First-principles data

Calculations on GaAlO3 (space group R3c) with DFT-r2SCAN yield a band gap temperature coefficient near 300 K at fixed lattice (r2SCAN phonons) of -0.531 meV/K.